Calculated properties

compound & space group & method & remark & net spin moment [Bohr magnetons per atom] \\
\hline
Ir$_{3}$O$_{7}$ (iridium oxide) & C2/c, no. 15 & r2SCAN+rVV10 & - & 0.00 \\
InTaO$_{2}$ (indium tantalum oxide) & R-3, no. 148 & r²SCAN & the magnetic order is undecided & 0.08 \\
LuMnO2(BO3) & P-1 & r2SCAN+U & - & 0.00 \\
Fr8Te3 & Pm-3m & r2SCAN+rVV10 & - & 0.00 \\
Bi$_{4}$O$_{5}$S & Aea2, no. 41 & r2SCAN+rVV10 & - & 0.00 \\
Li$_{14}$Cu$_{2}$Os$_{7}$Ta$_{9}$O$_{48}$ & R3, no. 146 & r2SCAN+U & - & 0.00 \\
Cu$_{2}$PtRuO$_{5}$ (copper platinum ruthenium oxide) & P-1, no. 2 & r²SCAN & the magnetic order is undecided & 0.05 \\
Ba$_{3}$SrCu$_{2}$Se$_{4}$ (barium strontium copper selenide) & I-42m, no. 121 & r²SCAN & - & 0.03 \\
La-V-Mn compound LaVMn$_{2}$ & P-3m1, no. 164 & r²SCAN & - & 0.00 \\
Nb$_{5}$N$_{2}$ (niobium nitride) & C2/c, no. 15 & r²SCAN & - & 0.00 \\
Ir$_{4}$Ge$_{3}$ (iridium germanide) & Pnma, no. 62 & r²SCAN & - & 0.00 \\
CaNbSe$_{3}$ (calcium niobium selenide) & R-3, no. 148 & r2SCAN+rVV10 & - & 0.20 \\
ZnMo$_{2}$O$_{5}$ (zinc molybdenum oxide) & Cc, no. 9 & r²SCAN & - & 0.00 \\
SrGe2VO6 & C2/c & r2SCAN+U & - & 0.00 \\
TiSiOF6 & R3m & r2SCAN+rVV10 & - & 0.00 \\
Ca-Mg-Nb compound CaMg$_{3}$Nb$_{5}$ & P4/nmm, no. 129 & r²SCAN & - & 0.00 \\
La$_{2}$ZrO$_{5}$ (lanthanum zirconium oxide) & Pnma, no. 62 & r²SCAN & - & 0.00 \\
NiSn$_{2}$O$_{5}$ (nickel tin oxide) & Cc, no. 9 & r2SCAN+U+rVV10 & - & 0.00 \\
MnNH & P4/nmm, no. 129 & r2SCAN+rVV10 & - & 0.00 \\
Cr$_{2}$WO$_{6}$ (chromium tungsten oxide) & Pbcn, no. 60 & r2SCAN+U & - & 0.00 \\
C14 Laves phase Mo$_{2}$Ni$_{3}$Si & - & r²SCAN & the magnetic order is undecided & 0.24 \\
spinel CdIn$_{2}$S$_{4}$ & - & r²SCAN & - & 0.00 \\
NiSc2SbO6 & R3 & r2SCAN+U+rVV10 & - & 0.00 \\
La$_{3}$TiO$_{6}$ (lanthanum titanium oxide) & P1, no. 1 & r2SCAN+U & - & 0.00 \\